compound & symmetry & functional & computed min. direct gap [eV] \\
\hline
orthorhombic ScOH & Fddd & HSE & 3.408 \\
Y2InGaO6 & P-3m1 & GW (G0W0 from PBE) & 2.316 \\